Computed values

ordered Mg₀.₇₅Cd₀.₂₅(1 1 1) [Pm3̄m, No. 221] (d_slab = 5.0 Å) was studied in LDA, where its E_surf equals 0.66 J m-2. Within PBE, the (10-10) surface of WMoN2 [P-3m1] (7.3 Å film) (remark: doubtful: it includes the strain energy of another functional's geometry) is found to have an E_surf of 2.01 J m-2. The (001) surface of CdSb [Pbca] (13.1 Å film) was studied in PBE+D3(BJ) (remark: doubtful: it includes the strain energy of another functional's geometry), where its E_surf equals 0.45 J m-2. GeSi₃C₃Sn(112̄0) [P3m1, No. 156] (d_slab = 5.1 Å) was studied in PET-OMat-S (machine-learned potential), where its E_surf equals 1.08 J m-2. rock-salt calcium selenide(0 0 1) [Fm3̄m, No. 225] (d_slab = 14.7 Å) was studied in r²SCAN, where its E_surf equals 0.45 J m-2. Within PET-OMat-S (machine-learned potential), the (010) surface of TaW3Mo [Fmm2] (9.0 Å film) is found to have an E_surf of 2.96 J m-2. rutile vanadium dioxide(0 0 1) [P4₂/mnm, No. 136] (d_slab = 7.0 Å) was studied in PBEsol, where its E_surf equals 1.44 J m-2. Al₄ZnPt(1 0 0) [I422, No. 97] (d_slab = 6.1 Å) was studied in PET-OMat-S (machine-learned potential), where its E_surf equals 0.90 J m-2. Within PBE, iron(II) sulfide(0 0 1) [Pnma, No. 62] (d_slab = 5.6 Å) (remark: doubtful) is found to have an E_surf of 0.30 J m-2. Within PBEsol, PtCoGeSi(0 0 1) [P2₁, No. 4] (d_slab = 11.0 Å) is found to have an E_surf of 1.10 J m-2. NaCl-type cadmium selenide(1 1 0) (d_slab = 6.0 Å) was studied in PET-MAD-S 1.6 (machine-learned potential), where its E_surf equals 0.70 J m-2. Within MEAM (force field), Cu3Au-type Cu₃Pt(1 1 1) (d_slab = 4.3 Å) is found to have an E_surf of 1.37 J m-2. lithium iron arsenide(1 0 0) [P4/nmm, No. 129] (d_slab = 3.7 Å) was studied in PBE (remark: doubtful), where its E_surf equals 1.31 J m-2. iron(0 0 1) [Fm3̄m, No. 225] (d_slab = 6.8 Å) was studied in MACE-MPA-0 (machine-learned potential), where its E_surf equals 2.27 J m-2. As measured, Fe (phase not stated) has a mean surface energy of 1.95 J/m² (solid-vapor surface). Cd₂MgTe₃(0 1 0) [Imm2, No. 44] (d_slab = 20.6 Å) was studied in PET-OMAD-S (machine-learned potential), where its E_surf equals 0.26 J m-2. Within LDA, Zr₃Si₂(1 0 0) [P4/mbm, No. 127] (d_slab = 7.1 Å) (remark: doubtful: it includes the strain energy of another functional's geometry) is found to have an E_surf of 2.51 J m-2. Within revTPSS, vacancy-ordered double perovskite cesium hexachlorostannate(1 1 1) (d_slab = 6.2 Å) (remark: doubtful: it includes the strain energy of another functional's geometry) is found to have an E_surf of 0.04 J m-2. nickel(0 0 1) [Fm3̄m, No. 225] (d_slab = 3.5 Å) was studied in SevenNet-l3i5 (machine-learned potential), where its E_surf equals 1.98 J m-2. As measured, Ni (Fm-3m) has a mean surface energy of 1.86 J/m² (in ultra high vacuum or helium). Al₃Ag(1 1 0) [P2/c, No. 13] (d_slab = 14.3 Å) was studied in r²SCAN, where its E_surf equals 0.98 J m-2. rock-salt nickel oxide(0 0 1) (d_slab = 6.1 Å) was studied in PBE (remark: doubtful: it includes the strain energy of another functional's geometry), where its E_surf equals 0.33 J m-2. Within Stillinger-Weber (force field), ordered Cd₀.₂Hg₀.₈Te(1 0 0) [I4̄m2, No. 119] (d_slab = 9.4 Å) is found to have an E_surf of 0.46 J m-2. The (010) surface of monoclinic ZrO2 [P21/c] (5.2 Å film) was studied in WC (remark: doubtful: it includes the strain energy of another functional's geometry), where its E_surf equals 2.58 J m-2. Experiment gives ZrO2 (monoclinic, P21/c) a mean surface energy of 3.4 J/m² (surface enthalpy, anhydrous surface, averaged over facets, calorimetry on nanoparticles). ordered Ba₀.₅Ca₀.₅Ga₂P₂(112̄0) [P3̄m1, No. 164] (d_slab = 7.9 Å) was studied in optB88-vdW (remark: doubtful: it includes the strain energy of another functional's geometry), where its E_surf equals 0.90 J m-2. Within PBEsol, the (110) surface of SnSiO4 [C2221] (15.3 Å film) is found to have an E_surf of 0.51 J m-2. The (11-20) surface of FeCo2Ni4 [R-3m] (3.7 Å film) was studied in EAM (force field), where its E_surf equals 2.10 J m-2. wurtzite gallium phosphide(112̄0) [P6₃mc, No. 186] (d_slab = 3.8 Å) was studied in SevenNet-0 (machine-learned potential), where its E_surf equals 0.55 J m-2. In the lab, GaP (F-43m) shows a surface energy of 0.94 J/m² ((110) face, fracture energy, fracture experiments). Within r²SCAN, the (11-20) surface of Ca3S2Se [P-6m2] (4.0 Å film) is found to have an E_surf of 0.70 J m-2. Co₃Si(0001) [P6₃/mmc, No. 194] (d_slab = 7.8 Å) was studied in PET-MAD-S 1.6 (machine-learned potential), where its E_surf equals 2.42 J m-2. Within PBEsol, Au₅Li₂(1 0 0) [C2/m, No. 12] (d_slab = 14.0 Å) is found to have an E_surf of 0.90 J m-2. L10 AuNi(1 1 0) (d_slab = 4.2 Å) was studied in EAM (force field), where its E_surf equals 1.32 J m-2. tin monosulfide(1 1 0) [Pnma, No. 62] (d_slab = 7.5 Å) was studied in LDA (remark: doubtful: it includes the strain energy of another functional's geometry), where its E_surf equals 0.46 J m-2. TaHfN₂(112̄0) [P6̄m2, No. 187] (d_slab = 6.0 Å) was studied in r²SCAN, where its E_surf equals 2.46 J m-2.